P at the (21-31) twin boundary in hcp Ru, substituting for Ru 1.3 Å from the boundary plane, one solute atom per 0.93 nm² | r²SCAN (remark: this method missed its lab check) | solute segregation energy, referenced to a substitutional site in bulk Ru (negative values favour segregation): -1.84 eV